Computed values

r2SCAN+rVV10 gives a C atom (bonded to H and 2 C, and to Ru of the surface; one of 4 alike) of intact adsorbed (benzene)(1,3-cyclohexadiene)ruthenium on bare Ru(0001) (coverage 0.99 per nm²) (remark: partly dissociated, with a bond stretched by over 18%) a carbon–hydrogen bond length of 1.09 angstrom, a minimum bond distance r_min(C–C) of 1.44 angstrom, a longest C-C bond distance of 1.49 angstrom, a bond length between adsorbate C and surface Ru of 2.23 angstrom and a Δz above the uppermost heavy atom of the adsorbate-free surface of 2.3 angstrom. r2SCAN+rVV10 predicts that a C atom (bonded to 3 H and N; one of 2 alike) of intact adsorbed HNMe2 on bare, unpassivated (001) surface of the monoclinic polymorph of HfO2 (adsorption density 0.95 nm⁻²) (remark: the surface is metastable, as it has a lower form) has a carbon–hydrogen bond length of 1.09 angstrom, a carbon–nitrogen bond length of 1.47 angstrom and a Δz above the uppermost heavy atom of the adsorbate-free surface of 2.2 angstrom. r2SCAN+rVV10 predicts that a C atom (in C2H6Al; bonded to 3 H and Al; one of 2 alike) of reacted AlMe3 (split into C2H6AlBr (with Br from the slab, with no bond to the surface) and CH3 (on Si)) on (2×1)-reconstructed Si(100) surface with each dimer atom capped by one Br (adsorption density 0.85 nm⁻²) (remark: other products may be lower) has a carbon–hydrogen bond length of 1.09 angstrom, a carbon–aluminum bond length of 1.94 angstrom and a Δz above the uppermost heavy atom of the adsorbate-free surface of 3.1 angstrom.